Relaxed structures from a DFT study of interstitial O near the interface of Al2O3 on Si(001)

They can include metastable forms and reference structures, such as a clean host or a free molecule. Learned potentials proposed many of the starting structures, and made any amorphous part.

A periodic cell (Al54H4O94Si104, charge -2), relaxed in r2SCAN:
256
Lattice="10.8885 0 0 0 10.8885 0 0.0498 0.3116 31.9149" pbc="T T T"
O 4.199 7.109 0.114
O 9.924 1.798 0.201
Si 6.15 10.578 0.321
Si 0.306 5.308 0.47
Si 5.334 5.992 0.547
Si 8.475 2.638 0.64
Si 2.686 3.284 0.626
Si 3.184 8.272 0.649
Si 0.012 0.536 0.856
Si 7.104 7.195 1.645
Si 1.468 7.004 1.729
Si 9.507 9.737 1.71
Si 6.892 1.419 1.837
Si 9.662 4.249 1.914
Si 4.223 4.426 1.937
Si 4.489 9.725 1.893
Si 1.638 1.687 1.991
Si 0.062 8.363 3.043
Si 8.238 5.699 3.1
Si 3.005 0.195 3.182
Si 5.575 2.912 3.154
Si 5.701 8.264 3.234
Si 8.247 0.127 3.251
Si 0.117 2.917 3.325
Si 2.783 5.706 3.258
Si 1.486 9.713 4.439
Si 6.95 4.285 4.506
Si 9.63 7.009 4.501
Si 9.625 1.507 4.597
Si 4.251 1.58 4.594
Si 1.471 4.314 4.633
Si 4.207 7.029 4.578
Si 6.937 9.665 4.645
Si 0.144 0.153 5.89
Si 2.844 2.916 5.944
Si 8.267 2.913 5.917
Si 5.559 5.617 5.894
Si 0.088 5.677 5.936
Si 2.816 8.378 5.894
Si 5.577 0.186 5.961
Si 8.318 8.329 5.962
Si 1.467 1.532 7.285
Si 6.932 1.554 7.32
Si 4.21 4.277 7.287
Si 9.624 4.279 7.287
Si 1.474 7.02 7.294
Si 6.913 6.967 7.29
Si 4.166 9.719 7.291
Si 9.68 9.708 7.294
Si 0.09 2.896 8.646
Si 2.84 5.633 8.642
Si 5.539 8.342 8.643
Si 2.81 0.173 8.668
Si 8.309 0.178 8.658
Si 5.545 2.918 8.66
Si 8.264 5.618 8.668
Si 0.119 8.363 8.674
Si 4.176 1.545 10
Si 1.462 4.265 9.993
Si 6.906 4.261 10.039
Si 4.193 6.977 10.037
Si 9.624 7.011 10.011
Si 6.923 9.7 10.003
Si 9.629 1.543 10.06
Si 1.45 9.711 10.065
Si 5.571 0.205 11.337
Si 0.093 5.639 11.34
Si 2.797 2.878 11.359
Si 8.224 2.884 11.418
Si 5.583 5.637 11.416
Si 2.812 8.325 11.398
Si 8.258 8.342 11.407
Si 0.079 0.17 11.45
Si 4.209 4.204 12.681
Si 9.586 4.317 12.689
Si 4.229 9.719 12.659
Si 1.448 1.549 12.789
Si 6.869 1.511 12.821
Si 1.426 6.958 12.758
Si 6.946 6.989 12.835
Si 9.561 9.708 12.827
Si 10.873 2.959 14.046
Si 2.858 5.54 13.996
Si 0.027 8.298 14.144
Si 5.564 8.439 14.091
Si 2.894 11.022 14.052
Si 5.486 2.883 14.168
Si 8.308 5.588 14.214
Si 8.178 0.164 14.262
Si 4.186 6.987 15.258
Si 1.469 4.21 15.353
Si 1.477 9.691 15.353
Si 9.521 1.671 15.517
Si 6.872 4.207 15.546
Si 4.117 1.505 15.573
Si 9.623 6.971 15.663
Si 6.786 9.707 15.715
Si 0.488 0.617 16.397
Si 2.163 2.31 16.587
Si 5.72 5.915 16.648
Si 2.698 8.148 16.614
Si 0.532 5.824 16.735
Si 7.995 8.12 17.019
Si 5.589 0.447 17.111
Si 7.977 2.72 17.071
O 1.591 7.029 17.139
O 6.871 6.931 17.283
O 6.966 1.387 17.533
H 0.169 0.326 17.826
H 4.939 5.363 17.772
O 3.592 8.714 17.823
O 0.42 5.058 18.177
O 2.135 2.377 18.252
O 8.539 8.758 18.39
O 8.33 3.323 18.505
O 5.164 0.39 18.748
Al 1.564 0.857 19.291
Al 0.956 3.64 19.276
O 1.444 10.032 19.305
Al 6.994 0.861 19.442
Al 3.708 8.236 19.478
O 8.753 0.578 19.632
O 0.29 2.04 19.714
O 2.387 4.665 19.683
O 5.403 7.575 19.655
O 5.29 4.708 19.844
Al 1.094 6.057 19.765
O 7.873 5.56 19.9
O 2.207 7.47 20.011
Al 8.621 9.587 19.955
Al 6.209 6.101 20.115
O 10.647 7.228 20.107
Al 7.67 3.728 20.19
O 6.563 2.294 20.32
O 6.884 10.114 20.298
Al 4.375 0.215 20.443
Al 0.821 8.784 20.392
O 2.825 1.052 20.537
O 0.074 4.73 20.515
Al 3.815 4.417 20.637
Al 9.802 1.539 20.679
Al 9.121 6.541 20.746
O 4.245 9.399 20.698
O 10.131 9.615 20.847
Al 5.983 8.706 20.984
O 8.061 8.049 21.104
O 9.064 3.073 21.218
O 4.077 3.004 21.664
O 5.234 0.702 21.912
O 6.089 6.559 21.854
O 10.563 0.885 22.103
Al 2.655 1.973 22.058
Al 5.811 2.479 22.096
O 6.905 4.019 22.076
O 3.382 5.501 22.058
O 1.44 3.268 22.215
Al 10.483 4.347 22.173
O 1.332 9.185 22.16
O 9.064 5.619 22.285
Al 10.569 9.981 22.573
O 6.171 9.11 22.747
Al 4.641 6.43 22.828
O 7.347 1.636 22.915
Al 8.164 8.391 22.909
Al 6.639 10.906 22.933
Al 8.308 3.083 23.017
Al 2.146 4.665 23.026
Al 7.199 5.526 23.145
O 0.688 5.612 23.078
O 9.953 8.257 23.226
O 3.945 7.919 23.312
O 8.318 10.167 23.251
O 2.045 0.999 23.371
O 10.056 3.111 23.508
Al 2.391 8.733 23.455
Al 0.272 1.663 23.678
O 5.264 2.689 23.991
Al 10.861 6.955 24.014
O 7.605 7.12 24
O 5.447 5.501 24.052
O 7.924 4.301 24.339
Al 4.939 9.167 24.301
O 10.653 10.776 24.296
O 2.93 4.017 24.429
O 5.728 10.803 24.526
O 1.429 7.821 24.64
O 3.204 9.838 24.609
Al 4.682 4.139 24.766
Al 9.008 10.503 24.881
Al 2.14 0.422 25.125
Al 5.036 1.389 25.125
O 0.969 1.982 25.398
O 10.195 6.127 25.412
Al 8.826 5.01 25.637
O 3.404 1.553 25.733
Al 7.312 7.637 25.692
O 5.62 8.237 25.68
O 8.37 9.101 25.763
Al 2.225 3.139 25.936
O 8.517 0.817 26.034
Al 1.899 8.319 26.314
O 1.42 10.117 26.425
O 4.383 4.269 26.538
O 1.774 4.917 26.484
O 7.647 6.037 26.453
O 5.797 1.995 26.598
O 9.818 4.161 26.841
O 3.385 7.347 26.827
Al 0.215 5.652 26.991
Al 7.306 1.339 27.134
Al 3.281 5.605 27.176
O 0.73 7.432 27.301
Al 5.092 7.996 27.459
Al 8.128 9.605 27.501
Al 4.613 2.785 27.735
O 7.167 8.154 27.746
Al 0.342 10.739 27.733
O 2.59 2.871 27.794
O 9.868 9.588 27.936
Al 9.634 2.851 27.979
O 6.94 10.809 28.1
O 7.9 2.572 28.179
Al 7.543 6.455 28.201
O 10.551 1.387 28.251
O 5.556 6.409 28.27
O 4.615 9.331 28.398
O 9.382 6.752 28.541
Al 10.554 8.032 28.603
O 4.248 1.257 28.703
O 0.47 5.092 28.726
O 1.688 10.804 28.935
Al 2.511 1.465 28.977
O 5.545 3.646 29.033
O 3.24 5.161 28.957
Al 5.325 10.727 29.062
Al 1.807 4.065 29.167
O 7.896 5.105 29.301
Al 4.959 5.284 29.489
Al 7.266 3.502 29.59
Al 9.744 5.237 29.64
O 9.805 3.343 29.681
O 1.498 2.52 29.987
O 0.42 8.557 30.011
Al 10.388 1.674 30.256
O 8.995 0.443 30.428
Al 1.363 9.882 30.448
O 5.58 11.079 30.745
H 8.295 8.91 30.79
O 5.603 5.532 31.049
O 10.284 5.92 31.138
O 0.566 0.389 31.242
O 7.624 3.18 31.242
O 2.751 9.501 31.339
H 3.518 2.971 31.436
Si 8.404 10.228 31.49
O 1.611 4.626 31.832

A periodic cell (Al54H4O94Si104), relaxed in r2SCAN:
256
Lattice="10.8885 0 0 0 10.8885 0 0.0498 0.3116 31.9149" pbc="T T T"
Si 9.794 10.62 0.032
O 1.391 4.078 0.095
O 4.048 7.107 0.129
Si 7.329 8.705 0.09
Si 8.264 2.461 0.474
Si 0.208 5.188 0.543
Si 5.071 5.875 0.521
Si 5.805 10.467 0.463
Si 3 8.233 0.711
Si 2.399 2.941 0.794
Si 6.865 6.989 1.731
Si 9.547 4.029 1.847
Si 1.38 6.903 1.792
Si 6.846 1.269 1.858
Si 4.039 4.228 1.948
Si 4.23 9.675 2.028
Si 1.228 1.333 2.215
Si 10.383 10.427 2.203
Si 8.253 5.593 3.086
Si 5.54 2.834 3.155
Si 0.19 8.379 3.194
Si 8.364 0.208 3.324
Si 2.749 5.644 3.298
Si 5.621 8.293 3.301
Si 2.882 0.159 3.37
Si 10.885 2.887 3.434
Si 6.893 4.248 4.517
Si 9.608 7.003 4.497
Si 4.227 1.558 4.65
Si 4.179 6.973 4.628
Si 6.998 9.657 4.634
Si 1.426 4.283 4.671
Si 1.527 9.644 4.683
Si 9.56 1.57 4.798
Si 5.532 5.575 5.933
Si 0.103 0.136 5.997
Si 5.598 0.166 5.968
Si 2.809 2.892 5.987
Si 8.194 2.961 6.039
Si 0.066 5.672 5.96
Si 2.862 8.309 6.042
Si 8.296 8.287 5.99
Si 1.454 1.514 7.347
Si 4.174 4.248 7.329
Si 9.607 4.304 7.349
Si 6.891 6.935 7.323
Si 4.216 9.701 7.349
Si 6.886 1.54 7.382
Si 1.451 6.974 7.365
Si 9.64 9.67 7.351
Si 2.816 0.15 8.701
Si 8.278 0.158 8.701
Si 0.072 2.889 8.685
Si 5.503 2.897 8.712
Si 2.817 5.595 8.699
Si 8.248 5.621 8.725
Si 0.101 8.34 8.721
Si 5.549 8.316 8.7
Si 1.44 4.239 10.044
Si 4.151 1.525 10.05
Si 9.612 1.525 10.087
Si 6.886 4.243 10.068
Si 4.177 6.955 10.069
Si 9.606 7.003 10.065
Si 1.444 9.693 10.091
Si 6.913 9.681 10.055
Si 5.553 0.187 11.371
Si 2.771 2.854 11.4
Si 8.208 2.866 11.442
Si 0.075 5.623 11.377
Si 5.568 5.62 11.444
Si 2.797 8.303 11.424
Si 0.07 0.155 11.471
Si 8.25 8.335 11.454
Si 4.191 4.187 12.697
Si 9.566 4.299 12.713
Si 4.211 9.697 12.678
Si 1.428 1.528 12.82
Si 6.858 1.493 12.842
Si 1.41 6.944 12.785
Si 6.931 6.974 12.858
Si 9.556 9.699 12.856
Si 2.844 5.525 14.01
Si 10.859 2.946 14.066
Si 5.549 8.425 14.105
Si 2.875 10.996 14.066
Si 5.47 2.866 14.172
Si 8.291 5.574 14.232
Si 10.899 8.283 14.168
Si 8.172 0.154 14.282
Si 4.164 6.98 15.264
Si 1.459 4.199 15.365
Si 1.452 9.68 15.371
Si 9.508 1.667 15.531
Si 6.843 4.2 15.543
Si 4.109 1.481 15.563
Si 9.609 6.951 15.683
Si 6.779 9.688 15.719
Si 0.471 0.61 16.412
Si 2.166 2.291 16.575
Si 5.695 5.905 16.648
Si 2.679 8.141 16.618
Si 0.524 5.81 16.752
Si 7.977 8.1 17.028
Si 5.588 0.43 17.094
Si 7.956 2.726 17.053
O 1.581 7.018 17.161
O 6.855 6.907 17.294
O 6.959 1.384 17.512
H 0.155 0.32 17.84
H 4.898 5.36 17.764
O 3.595 8.726 17.8
O 2.184 2.357 18.238
O 0.418 5.039 18.193
O 8.518 8.751 18.397
O 8.285 3.343 18.485
O 5.178 0.373 18.73
Al 1.037 3.625 19.242
Al 1.59 0.845 19.273
O 1.478 10.02 19.27
Al 7.005 0.88 19.409
Al 3.72 8.258 19.455
O 8.765 0.604 19.598
O 2.477 4.667 19.592
O 5.421 7.609 19.596
O 0.321 2.047 19.672
Al 1.143 6.045 19.747
O 5.403 4.69 19.816
O 7.907 5.608 19.859
Al 8.63 9.63 19.933
Al 6.244 6.148 20.032
O 2.234 7.469 19.998
Al 7.616 3.772 20.149
O 10.675 7.205 20.09
O 6.564 2.29 20.312
Al 0.84 8.778 20.35
O 6.892 10.156 20.313
Al 4.413 0.2 20.415
O 2.866 1.038 20.503
Al 9.813 1.594 20.623
Al 3.888 4.419 20.563
O 0.241 4.679 20.557
Al 9.109 6.622 20.705
O 4.268 9.392 20.7
O 10.153 9.623 20.803
Al 6.011 8.705 20.968
O 8.061 8.099 21.085
O 9.056 3.125 21.166
O 4.11 3.024 21.616
O 6.092 6.604 21.783
O 5.213 0.72 21.917
O 10.592 0.921 22.039
Al 2.776 1.908 22.046
O 6.909 4.047 22.046
O 3.392 5.49 21.989
Al 5.828 2.489 22.059
Al 10.421 4.414 22.136
O 1.359 9.208 22.106
O 9.067 5.68 22.236
O 1.485 3.118 22.343
Al 10.62 10.024 22.515
Al 4.634 6.457 22.745
O 6.198 9.126 22.735
O 7.349 1.657 22.904
Al 8.181 8.431 22.89
Al 6.649 10.92 22.908
Al 8.304 3.108 22.972
Al 2.153 4.637 22.952
O 0.702 5.597 23.035
Al 7.198 5.565 23.093
O 9.973 8.293 23.172
O 2.151 0.901 23.33
O 3.962 7.952 23.257
O 8.327 10.203 23.259
Al 2.408 8.758 23.4
Al 0.394 1.791 23.514
O 10.046 3.159 23.452
Al 10.875 6.972 23.931
O 5.269 2.717 23.952
O 5.46 5.558 23.983
O 7.628 7.137 23.962
O 10.721 10.812 24.242
O 7.912 4.331 24.304
Al 4.958 9.169 24.272
O 2.966 4.094 24.392
O 5.718 10.816 24.499
O 1.441 7.825 24.557
Al 4.719 4.189 24.689
O 3.186 9.762 24.698
Al 9.111 10.464 24.845
Al 2.134 0.436 25.081
Al 5.057 1.414 25.079
O 1.015 2.039 25.292
O 10.211 6.129 25.328
Al 8.825 5.05 25.584
O 5.677 8.281 25.649
O 3.431 1.574 25.709
Al 7.369 7.669 25.653
O 8.538 9.025 25.712
Al 2.276 3.162 25.837
O 8.531 0.578 26.206
Al 1.954 8.409 26.188
O 1.404 10.194 26.414
O 5.868 2.02 26.541
O 4.434 4.326 26.467
O 1.807 4.914 26.478
O 7.689 6.086 26.45
O 9.824 4.206 26.799
O 3.427 7.426 26.759
Al 0.244 5.703 26.876
Al 3.326 5.688 27.048
O 0.742 7.479 27.14
Al 7.325 1.355 27.183
Al 5.148 8.099 27.421
Al 8.203 9.738 27.377
Al 4.68 2.85 27.634
O 2.65 2.895 27.728
O 7.216 8.276 27.678
Al 0.377 10.839 27.718
Al 9.638 2.971 27.994
O 9.918 9.694 27.983
O 7.929 2.628 28.189
Al 7.58 6.577 28.179
O 7.011 10.876 28.23
O 10.585 1.505 28.283
O 5.614 6.528 28.256
O 4.648 9.406 28.401
Al 10.623 8.089 28.467
O 9.395 6.875 28.566
O 4.374 1.344 28.688
O 0.471 5.176 28.65
O 3.251 5.256 28.834
Al 2.654 1.518 28.911
O 5.543 3.763 28.921
Al 1.853 4.148 28.909
O 1.782 10.903 28.896
Al 5.392 10.769 29.106
O 7.93 5.194 29.281
Al 4.941 5.382 29.391
Al 7.215 3.626 29.515
Al 9.782 5.377 29.62
O 9.88 3.472 29.699
O 0.664 8.442 29.82
O 1.588 2.616 29.905
Al 10.78 1.979 30.141
Al 1.409 9.854 30.306
H 6.928 8.364 30.738
O 0.166 11.109 30.819
O 5.509 11.101 30.824
O 5.45 5.526 31.009
O 7.397 3.217 31.163
O 10.305 5.946 31.171
O 2.58 9.606 31.503
O 8.775 9.808 31.493
O 9.451 1.68 31.641
H 3.248 2.55 31.666

A periodic cell (Al54H4O94Si104), relaxed in r2SCAN:
256
Lattice="10.8885 0 0 0 10.8885 0 0.0498 0.3116 31.9149" pbc="T T T"
O 1.444 4.248 0.031
O 4.042 7.079 0.111
Si 0.233 5.299 0.53
Si 5.119 5.912 0.536
Si 6.024 10.416 0.477
Si 8.365 2.58 0.557
Si 7.781 8.751 0.598
Si 10.695 0.449 0.701
Si 2.562 3.197 0.693
Si 3.043 8.241 0.702
Si 6.864 1.329 1.84
Si 1.386 6.96 1.813
Si 6.828 6.977 1.827
Si 9.564 4.166 1.879
Si 9.5 9.697 1.901
Si 1.438 1.559 1.963
Si 4.108 4.34 1.985
Si 4.314 9.681 1.976
Si 2.851 0.156 3.227
Si 5.517 2.836 3.153
Si 8.208 5.591 3.167
Si 0.044 8.315 3.184
Si 0.011 2.861 3.326
Si 2.713 5.659 3.315
Si 8.202 0.137 3.354
Si 5.552 8.275 3.353
Si 6.861 4.214 4.546
Si 4.16 1.536 4.601
Si 1.387 4.25 4.65
Si 9.563 6.957 4.567
Si 1.43 9.676 4.553
Si 9.57 1.501 4.684
Si 4.119 6.963 4.665
Si 6.88 9.641 4.709
Si 5.498 5.562 5.948
Si 0.079 0.126 5.965
Si 5.493 0.158 5.994
Si 2.775 2.875 5.97
Si 8.199 2.89 5.983
Si 0.026 5.615 5.98
Si 2.762 8.338 5.981
Si 8.248 8.283 6.015
Si 1.418 1.499 7.337
Si 4.139 4.228 7.326
Si 9.564 4.245 7.346
Si 6.852 6.921 7.34
Si 1.407 6.968 7.343
Si 9.613 9.668 7.343
Si 6.856 1.52 7.358
Si 4.119 9.684 7.351
Si 2.76 0.141 8.716
Si 8.242 0.145 8.694
Si 0.039 2.862 8.691
Si 5.484 2.884 8.701
Si 2.784 5.592 8.684
Si 8.213 5.589 8.72
Si 0.063 8.325 8.714
Si 5.49 8.305 8.692
Si 4.127 1.511 10.042
Si 1.409 4.231 10.035
Si 6.874 9.666 10.044
Si 9.577 1.504 10.093
Si 6.854 4.226 10.075
Si 4.141 6.939 10.073
Si 9.574 6.981 10.057
Si 1.401 9.675 10.101
Si 5.528 0.176 11.371
Si 2.75 2.848 11.392
Si 8.183 2.854 11.448
Si 0.05 5.612 11.377
Si 5.54 5.609 11.449
Si 2.767 8.291 11.429
Si 8.217 8.319 11.445
Si 0.034 0.137 11.483
Si 4.166 4.175 12.703
Si 9.545 4.289 12.718
Si 4.188 9.685 12.682
Si 1.409 1.518 12.817
Si 6.836 1.479 12.847
Si 1.385 6.931 12.792
Si 6.908 6.963 12.863
Si 9.525 9.679 12.862
Si 2.825 5.516 14.02
Si 10.847 2.939 14.069
Si 5.532 8.419 14.113
Si 2.858 10.988 14.07
Si 5.452 2.858 14.177
Si 8.276 5.568 14.24
Si 10.88 8.272 14.179
Si 8.154 0.143 14.29
Si 4.151 6.971 15.272
Si 1.445 4.189 15.378
Si 1.438 9.672 15.381
Si 9.501 1.656 15.535
Si 6.829 4.192 15.548
Si 4.102 1.469 15.571
Si 9.599 6.939 15.7
Si 6.767 9.678 15.732
Si 0.462 0.603 16.428
Si 2.163 2.282 16.585
Si 2.674 8.136 16.63
Si 5.686 5.899 16.658
Si 0.52 5.803 16.772
Si 7.972 8.095 17.045
Si 5.591 0.428 17.109
Si 7.955 2.726 17.057
O 1.575 7.015 17.178
O 6.85 6.897 17.307
O 6.965 1.381 17.525
H 4.888 5.356 17.774
O 3.6 8.72 17.805
H 0.149 0.314 17.857
O 2.204 2.354 18.248
O 0.431 5.035 18.218
O 8.516 8.749 18.413
O 8.287 3.349 18.487
O 5.191 0.374 18.747
Al 1.617 0.852 19.296
Al 1.073 3.628 19.259
O 1.509 10.027 19.288
Al 7.025 0.887 19.423
Al 3.744 8.268 19.465
O 8.786 0.611 19.614
O 2.515 4.674 19.593
O 5.446 7.622 19.603
O 0.347 2.054 19.688
O 5.436 4.699 19.835
Al 1.174 6.05 19.76
O 7.933 5.619 19.87
Al 8.652 9.637 19.947
Al 6.27 6.162 20.037
O 2.261 7.475 20.013
O 10.703 7.207 20.102
Al 7.634 3.782 20.158
O 6.587 2.296 20.33
O 6.912 10.166 20.334
Al 4.44 0.203 20.434
Al 0.868 8.782 20.365
O 2.895 1.048 20.523
Al 9.836 1.605 20.637
Al 3.917 4.428 20.58
O 0.299 4.68 20.592
Al 9.133 6.636 20.715
O 4.291 9.395 20.719
O 10.181 9.629 20.814
Al 6.035 8.706 20.989
O 8.091 8.111 21.101
O 9.078 3.138 21.172
O 4.143 3.036 21.635
O 6.115 6.626 21.79
O 5.234 0.732 21.939
O 10.627 0.933 22.048
O 3.417 5.498 22.008
Al 2.822 1.909 22.071
Al 5.859 2.502 22.078
O 6.938 4.06 22.067
O 1.389 9.213 22.122
Al 10.447 4.437 22.157
O 9.095 5.693 22.243
O 1.535 3.116 22.388
Al 10.651 10.037 22.526
Al 4.662 6.467 22.759
O 6.23 9.137 22.755
O 7.376 1.671 22.92
Al 8.22 8.447 22.905
Al 6.68 10.932 22.918
Al 8.336 3.121 22.985
Al 2.183 4.647 22.983
O 0.728 5.606 23.075
Al 7.234 5.578 23.111
O 10.009 8.304 23.192
O 2.191 0.892 23.345
O 3.992 7.965 23.27
O 8.368 10.223 23.251
Al 2.438 8.77 23.421
Al 0.436 1.806 23.521
O 10.081 3.169 23.456
O 5.301 2.734 23.975
O 5.497 5.57 23.994
Al 10.915 6.994 23.966
O 7.668 7.149 23.972
O 7.967 4.352 24.321
Al 4.995 9.178 24.286
O 10.759 10.826 24.251
O 3.001 4.133 24.436
O 5.749 10.829 24.513
O 1.476 7.845 24.591
Al 4.761 4.207 24.719
O 3.217 9.757 24.738
Al 9.14 10.502 24.843
Al 2.167 0.451 25.098
Al 5.091 1.426 25.1
O 1.053 2.059 25.307
O 10.261 6.176 25.385
Al 8.881 5.069 25.61
O 3.463 1.582 25.714
Al 7.407 7.68 25.661
O 5.716 8.283 25.652
O 8.544 9.067 25.701
Al 2.321 3.171 25.864
O 8.58 0.644 26.181
Al 2.027 8.451 26.206
O 1.452 10.233 26.438
O 4.491 4.34 26.497
O 7.72 6.094 26.457
O 5.888 2.027 26.571
O 1.85 4.921 26.558
O 9.883 4.231 26.83
O 3.485 7.433 26.766
Al 0.287 5.758 26.943
Al 3.392 5.701 27.073
Al 7.371 1.384 27.177
O 0.836 7.54 27.218
Al 5.194 8.103 27.422
Al 8.227 9.752 27.373
O 2.728 2.887 27.746
Al 4.727 2.857 27.686
O 7.259 8.283 27.674
Al 0.406 10.876 27.725
O 9.946 9.729 27.933
Al 9.681 2.983 28.007
O 7.972 2.653 28.191
Al 7.621 6.591 28.186
O 7.054 10.892 28.2
O 10.623 1.525 28.345
O 5.664 6.541 28.278
O 4.685 9.423 28.373
O 9.463 6.866 28.501
Al 10.636 8.145 28.479
O 0.536 5.226 28.706
O 4.426 1.341 28.773
Al 1.918 4.182 28.895
O 3.324 5.274 28.857
O 1.779 10.913 28.939
Al 2.695 1.518 28.951
O 5.605 3.77 28.962
Al 5.464 10.747 29.112
O 7.971 5.228 29.309
Al 5.009 5.395 29.425
Al 7.287 3.641 29.54
Al 9.824 5.406 29.625
O 9.917 3.517 29.698
O 1.653 2.675 29.908
O 0.409 8.606 29.968
Al 10.853 2.073 30.196
Al 1.359 9.931 30.388
O 5.724 10.915 30.827
H 9.255 8.376 30.909
O 5.533 5.536 31.043
O 8.336 8.685 30.974
O 0.399 0.436 31.054
O 7.538 3.161 31.162
O 10.289 6.042 31.174
H 3.43 2.889 31.53
O 2.614 9.565 31.459
O 9.786 1.989 31.896
